[scalar-relativistic r2SCAN] He + Se system (two neutral atoms in free space), unrestricted formalism, lowest electronic state obtained: number of excess majority-spin electrons at a distance of 1.3 Å = 0.00, number of excess majority-spin electrons at a distance of 1.4 Å = 0.00, number of excess majority-spin electrons at a distance of 1.5 Å = 0.00, number of excess majority-spin electrons at a distance of 1.6 Å = 0.00, number of excess majority-spin electrons at a distance of 1.8 Å = 2, number of excess majority-spin electrons at a distance of 2 Å = 2
[scalar-relativistic CCSD(T)] Te + Hg system (two neutral atoms in free space), unrestricted formalism, lowest electronic state obtained (remark: unlike r2SCAN's): number of excess majority-spin electrons at a distance of 2.6 Å = 0.00
[scalar-relativistic CCSD(T)] an isolated pair of neutral Ba and W atoms, lowest electronic state found, spin-unrestricted (remark: less sure, as one determinant describes the pair poorly; unlike r2SCAN's): number of excess majority-spin electrons at a distance of 2 Å = 2
[scalar-relativistic r2SCAN] Sb + La system (two neutral atoms in free space), unrestricted formalism, lowest electronic state obtained: number of excess majority-spin electrons at a distance of 0.8 Å = 4, number of excess majority-spin electrons at a distance of 0.9 Å = 6, number of excess majority-spin electrons at a distance of 1 Å = 2, number of excess majority-spin electrons at a distance of 1.1 Å = 2, number of excess majority-spin electrons at a distance of 1.2 Å = 2, number of excess majority-spin electrons at a distance of 1.3 Å = 2
[scalar-relativistic MP2] Tc + Os system (two neutral atoms in free space), unrestricted formalism, lowest electronic state obtained (remark: unlike r2SCAN's): number of excess majority-spin electrons at a distance of 0.35 Å = 3
[scalar-relativistic r2SCAN] Y + Re system (two neutral atoms in free space), unrestricted formalism, lowest electronic state obtained: number of excess majority-spin electrons at a distance of 1.4 Å = 0.00, number of excess majority-spin electrons at a distance of 1.5 Å = 0.00, number of excess majority-spin electrons at a distance of 1.6 Å = 0.00, number of excess majority-spin electrons at a distance of 1.8 Å = 2
[scalar-relativistic r2SCAN] Co + Pt system (two neutral atoms in free space), unrestricted formalism, lowest electronic state obtained: number of excess majority-spin electrons at a distance of 0.9 Å = 3, number of excess majority-spin electrons at a distance of 1 Å = 3, number of excess majority-spin electrons at a distance of 1.1 Å = 3, number of excess majority-spin electrons at a distance of 1.2 Å = 3, number of excess majority-spin electrons at a distance of 1.3 Å = 3, number of excess majority-spin electrons at a distance of 1.4 Å = 3
[scalar-relativistic LDA] an isolated pair of neutral P and Hg atoms, lowest electronic state found, spin-unrestricted (remark: unlike r2SCAN's): number of excess majority-spin electrons at a distance of 2.2 Å = 1
[scalar-relativistic r2SCAN] Be + Pb system (two neutral atoms in free space), unrestricted formalism, lowest electronic state obtained: number of excess majority-spin electrons at a distance of 0.15 Å = 0.00, number of excess majority-spin electrons at a distance of 0.2 Å = 0.00, number of excess majority-spin electrons at a distance of 0.25 Å = 0.00, number of excess majority-spin electrons at a distance of 0.3 Å = 0.00, number of excess majority-spin electrons at a distance of 0.35 Å = 0.00, number of excess majority-spin electrons at a distance of 0.4 Å = 0.00
[scalar-relativistic MP2] an isolated pair of neutral Fe and Pt atoms, lowest electronic state found, spin-unrestricted (remark: unlike r2SCAN's): number of excess majority-spin electrons at a distance of 1.3 Å = 0.00, number of excess majority-spin electrons at a distance of 1.4 Å = 0.00, number of excess majority-spin electrons at a distance of 1.5 Å = 2
[scalar-relativistic Hartree-Fock] C + Tc system (two neutral atoms in free space), unrestricted formalism, lowest electronic state obtained (remark: unlike r2SCAN's): number of excess majority-spin electrons at a distance of 0.8 Å = 3, number of excess majority-spin electrons at a distance of 1 Å = 3, number of excess majority-spin electrons at a distance of 1.1 Å = 3, number of excess majority-spin electrons at a distance of 1.2 Å = 3
[scalar-relativistic MP2] Si + S system (two neutral atoms in free space), unrestricted formalism, lowest electronic state obtained (remark: unlike r2SCAN's): number of excess majority-spin electrons at a distance of 0.5 Å = 0.00
[scalar-relativistic r2SCAN] an isolated pair of neutral Zn and Lu atoms, lowest electronic state found, spin-unrestricted: number of excess majority-spin electrons at a distance of 2.8 Å = 1
[scalar-relativistic r2SCAN] Kr + Cs system (two neutral atoms in free space), unrestricted formalism, lowest electronic state obtained: number of excess majority-spin electrons at a distance of 0.7 Å = 1, number of excess majority-spin electrons at a distance of 0.8 Å = 1, number of excess majority-spin electrons at a distance of 0.9 Å = 1, number of excess majority-spin electrons at a distance of 1 Å = 1, number of excess majority-spin electrons at a distance of 1.1 Å = 3, number of excess majority-spin electrons at a distance of 1.2 Å = 3
[scalar-relativistic r2SCAN] an isolated pair of neutral P and As atoms, lowest electronic state found, spin-unrestricted: number of excess majority-spin electrons at a distance of 1.8 Å = 0.00, number of excess majority-spin electrons at a distance of 2 Å = 0.00
[scalar-relativistic Hartree-Fock] Si + Ta system (two neutral atoms in free space), unrestricted formalism, lowest electronic state obtained (remark: unlike r2SCAN's): number of excess majority-spin electrons at a distance of 0.5 Å = 3, number of excess majority-spin electrons at a distance of 2 Å = 3, number of excess majority-spin electrons at a distance of 2.2 Å = 5